| Compound | Space group | System | Theory | Remark | Result |
|---|---|---|---|---|---|
| dissociation of adsorbed CH3NH2 into CH3NH* and H* on Si-terminated Mo5Si3(110) | - | - | harmonic transition-state theory on r²SCAN+rVV10//rev-vdW-DF2 | the same calculation in rev-vdW-DF2 missed its lab check on barriers | log10 kf(200 °C) in s⁻¹ 5.2; log10 kf(300 °C) in s⁻¹ 6.4; log10 kf(400 °C) in s⁻¹ 7.3; log10 of the site-normalized backward rate constant in s⁻¹ at unit coverages, 300 °C -2.0; log10 of the reactive sticking coefficient at 300 °C -0.8 |
| otherwise H-terminated Si(110) | - | reaction SiHCl3(g) → SiHCl2* + Cl* (dissociative adsorption) at two top atoms that face each other across a trough (bare Si and bare Si), 1.25 nm² cell | HSE06-D3(BJ)//r²SCAN+rVV10 | r2SCAN+rVV10 missed its lab check on barriers | forward reaction barrier from the adsorbed state 0.28 eV; ETS relative to separated reactants -0.17 eV; ΔE‡_rev 2.26 eV; overall energy barrier (largest rise from any state to a later one) 0.28 eV |
| surface step CH3OH* + Cl* → CH3O* + HCl* on the (100) face of rhodium | - | - | RPBE//rev-vdW-DF2 | freeing the products takes more than this barrier; the path's real top is probably higher; only an estimate, as no saddle converged; a reactant or product has no intact minimum | Ea relative to separately adsorbed reactants 1.24 eV |
| β-Si3N4(0001) (6.0 OH/nm², 6.0 NH/nm²) | - | C atom (bonded to 3 H and C; 2.7 Å above the adsorbate-free surface's top heavy atom) of intact adsorbed GaEt3, coverage 0.67 per nm² | HSE06 ΔSCF on r²SCAN+rVV10 geometries | not checked against measurements; the surface is metastable, as it has a lower form | C 1s binding energy shift relative to C bonded to 3 H and C in gas-phase GaEt3 -1.04 eV |
| water attack on the Si-H bond of the SiH(GeH3)2-H cluster (model for SiGe), aided by H3PO4, in aqueous solution | - | 3 further explicit waters, etchant at 1 mol/L, direct path with no adduct | B3LYP-D4/C-PCM | this method missed its lab check | rise in G at 25 °C evaluated between the same two points as the ωB97M-V barrier 138.1 kJ/mol |
| amorphous In-Zn oxide (In:Zn = 2:1) | - | O atom (bonded to 2 In and 1 Zn; 3.59 Å from the defect) at an O vacancy with one H 4.4 Å away (charge -1; as H on metal; the missing O was bonded to 2 In and 2 Zn; the metals nearest to the vacant site are In at 1.8 Å, In at 2.0 Å, Zn at 2.2 Å, Zn at 3.2 Å and In at 3.5 Å) | r²SCAN | such values missed their lab check; a learned potential made the glass; the structure isn't a minimum in HSE06; it may ionize in a larger cell; metals trap two of the electrons, and in HSE06 such forms are almost never as stable as charge +1 | NQCC C_Q for ¹⁷O 5.14 MHz; ηQ 0.07 |
| O-vacancy defect near the interface of an amorphous Al2O3 film on amorphous SiO2 | - | 1.2 Å into the amorphous Al2O3 from interface 1 | HSE06 | one site in one model; a metastable level; includes a wider rearrangement of the stack; an unsure charge correction; a lower structure may be missing; this method missed its lab check | (+2/+1) charge transition level above the a-Al2O3 VBM 4.40 eV |
| MgO with a hydroxylated (111) face carrying bridging OH at an areal density of 13.1 nm⁻² | - | C atom (in C5H5MgO3; bonded to H, O and 2 C; one of 2 alike) of the adsorbed product of the step O-Mg(C5H5)* + O3 → O-Mg(C5H5O3)* (earlier: MgCp2 binds at O-H and loses Cp as CpH), coverage 1.09 per nm² | r²SCAN ΔSCF on r²SCAN+rVV10 geometries | its lab check passed, but had no case like this; the product may have lower forms | EB(C 1s) (adsorbate-free surface E_vac = 0, calibrated to one experimental line) 289.33 eV |
| m-HfO2 | - | phosphorus dopant on a hafnium site, charge -1, P relaxed off the site | HSE06 (partly with r²SCAN force constants) + T-matrix | not checked against measurements; the defect's scattering is probably a little low; a charged defect's resonance can depend on the cell's size; the host's anharmonic force constants fit less well than usual | lowest resonance frequency of phonon scattering from scattering phase shifts, sharp and broad resonances alike 4.5 THz |
| α-cristobalite SiO2(101) with 4.9 single silanols per nm² | - | Si atom (in H5O3Si2; bonded to H, O and Si, and to O of the surface) of the adsorbed product of the step O-SiH2(SiH3)* + O3 → O-SiH(SiH3)(OOOH)* (earlier: Si3H8 binds at O-H and loses SiH3 as SiH4), coverage 0.61 per nm² | PBEsol ΔSCF on r²SCAN+rVV10 geometries | its lab check passed, but had no case like this; the product may have lower forms | EB(Si 2p3/2) (adsorbate-free surface E_vac = 0, calibrated to one experimental line) 107.22 eV; Si 2p3/2 core-level shift with respect to the substrate line -1.18 eV |
| amorphous Ga-Zn mixed oxide with a molar Ga-to-Zn ratio of 5:1 | - | O atom (bonded to 2 Ga and 1 Zn; 3.75 Å from the defect) at an O vacancy holding one H (charge -1; as H on metal; the missing O was bonded to 3 Ga; nearest metals Ga at 1.6 Å, Ga at 1.7 Å, Ga at 2.1 Å, Ga at 3.2 Å and Ga at 3.6 Å) | r²SCAN | such values missed their lab check; a learned potential made the glass; metals trap two of the electrons | NQCC C_Q for ¹⁷O 4.48 MHz; ηQ 0.31 |
| bilayer of H-MoSeTe (Se-Mo-Te from the bottom) in AbA BcB stacking | - | sites lettered from the bottom, anions in capitals | LDA | not checked against measurements | perpendicular distance between facing atomic planes of neighbouring layers 3.130 Å; Δφ (electrostatic potential in vacuum, above minus below) 1171.3 mV; interlayer shear mode frequency in the rigid-layer approximation 20.4 cm^-1; layer-breathing phonon frequency with the layers treated as rigid 28.7 cm^-1 |
| CoSi | P213, no. 198 | free-standing 0.76 nm thick (111) film, 12 atomic layers, unlike faces with the top one Co-terminated and cut 0.71 Å above the next Si layer, with 3 O atoms/nm² adsorbed in an ordered layer on the top face, 300 K, current along [10-1] | RPBE on rescaled r²SCAN geometries | not checked against measurements; functionals differ widely on its moments | width-normalized ballistic conductance 1.80 G₀/nm; Sharvin conductance per unit cross section GSh/A 0.181 ×10¹⁵ S/m²; conductance per unit cross section relative to bulk in the ballistic limit 2.39; electrical conductivity normalized to the bulk value for the same constant relaxation time 1.77; ratio of majority-spin to total ballistic conductance 49 %; ballistic conductance normalised by that of the bare film for the same transport direction 0.674 |
| dissociation of [Sn(C2H9N2)(OH)(H2O)3]²⁺ into [Sn(C2H8N2)(OH)]⁺, H⁺ and 3 H2O in water | - | ligand, in any protonation state: ethylenediamine | r²SCAN-D4/SMD//B3LYP-D4 with no outer waters and a literature proton hydration energy | the same calculation in ωB97M-V/SMD missed its lab check; the method's mean absolute error on like measurements is 4.0 log units | −log Ka at 25 °C -2.0 |
| wurtzite BeO | P63mc, no. 186 | fluorine–boron defect pair (F(O)–B(Be)), in its lowest form at each charge | HSE06 | not checked against measurements | (0/-) thermodynamic transition level above the valence band edge 7.71 eV; pressure coefficient of ε(0/-1) − EV 34 meV/GPa; pressure derivative of the (0/-1) level depth below the conduction-band minimum 16 meV/GPa |
| SiC | F-43m, no. 216 | interstitial Na at the Si core of the 30° Shockley partial, Burgers vector 1/6⟨112⟩, line along ⟨110⟩, glide plane (111), core structure: glide set, with its core atoms paired along the line, one defect per 12.3 Å of line | r²SCAN | this method missed its lab check in Si | dislocation binding energy of the defect with charge +1, positive if attractive 3.94 eV |
| clean Cu(100) surface | - | Cl atom (bonded to 4 Cu of the surface) of the adsorbed product of the step WCl5 → WCl4* + Cl*, coverage 0.99 per nm² | r²SCAN ΔSCF on r²SCAN+rVV10 geometries | its lab check passed, but had no case like this; may be in another magnetic state; the product may have lower forms | Cl 2p3/2 core-level binding energy (CLBE, Fermi-level reference, aligned to one measured peak) 198.30 eV |
| B substituting for Pd in amorphous Pd80Si20 | - | mean over sites | PBEsol on r²SCAN geometries | not checked against measurements; a learned potential made the glass; only 2 sites gave a value; sites were chosen for an easy hop of the host's atom | Em into a neighbouring V_Pd 0.89 eV |
| amorphous Ta2O5 with 4.7 OH per nm² | - | Al atom (in AlCl2; bonded to 2 Cl, and to 3 O of the surface) of the adsorbed product of the step O-H* + AlCl3 → O-AlCl2* + HCl, coverage 0.79 per nm² | r²SCAN ΔSCF on r²SCAN+rVV10 geometries | its lab check passed, but had no case like this; one small patch, and a learned potential made the glass; the surface is metastable, as it has a lower form; its calibration, in a metal, may not carry over; the product may have lower forms | EB(Al 2p3/2) (adsorbate-free surface E_vac = 0, calibrated to one experimental line) 79.21 eV |
| rutile TiO2 supercell (16 formula units) with 1 Ga and 1 P substituting for Ti atoms | - | lowest arrangement found, stress-free, space group P1, the ideal rutile cell's axes a ≤ b | r²SCAN+rVV10 | not checked against measurements; the rutile cell can't hold a distortion that may lower it; the cell is polar, so this may be a frozen ferroelectric's response; undoped rutile TiO2 comes out much too soft; includes local shifts around the defects | ionic polarisation (point-charge model, formal valences) 14.6 μC/cm2 |
| N2(ads) → 2 N(ads) on Ir(111) covered with 7.8 NH nm⁻² | - | 1.03 nm² cell | harmonic transition-state theory on optB88-vdW//rev-vdW-DF2 | the same calculation in rev-vdW-DF2 missed its lab check on clean surfaces' barriers; the layer rearranges into a higher form than its reference, and a lower one may exist; the layer has a lower arrangement that the search missed | log10 kf(200 °C) in s⁻¹ -25.9; log10 kf(300 °C) in s⁻¹ -19.2; log10 kf(400 °C) in s⁻¹ -14.6 |
| cubic Y2O3 | Ia-3, no. 206 | nitrogen–aluminum defect pair (N(O)–Al(Y)), charge +3, on the Y site with 6 O at 2.25 to 2.33 Å, atom: Y with 5 O at 2.15 to 2.31 Å and 1 N at 2.65 Å, 2.4 Å from the defect | PBEsol ΔSCF on r²SCAN geometries | such values missed their lab check, which had only other elements | Y 3d core-level shift relative to the same site in the perfect crystal 0.92 eV; Y 3d BE shift referenced to the mean over Y sites in the pristine host 0.89 eV |
| Ga dangling bond (backed by three N) with added NH2 near the interface of Al2SiO5 on GaN(0001) | - | 0.8 Å into the GaN from interface 1, the Ga face, (0001), of GaN against Al2SiO5 | HSE06 | one site in one model; a metastable level; a lower structure may be missing; the passivant also bonds to other atoms; its depth differs with its charge; this method missed its lab check | Et − Ev (+2/+1), GaN 1.19 eV; Et − Ev (+1/0), GaN 0.34 eV |
| interstitial O near the interface of Al2O3 on 4H-SiC(0001) | - | 0.4 Å into the amorphous Al2O3 from interface 2, the C face, (000-1), of 4H-SiC against Al2O3, bonded to 3 Si at charge +2, bonded to 2 Al + 1 C at charge -2 | HSE06 | one site in one model; a metastable level; includes a wider rearrangement of the stack; the defect moves or rebonds away from this site; this method missed its lab check | position of the 0/-2 charge transition level relative to the valence-band maximum of 4H-SiC 0.73 eV; E_CBM − ε(0/-2) in 4H-SiC 2.41 eV; (0/-2) charge transition level above the a-Al2O3 VBM 3.14 eV; (0/-2) charge transition level below the CBM of amorphous Al2O3 2.30 eV |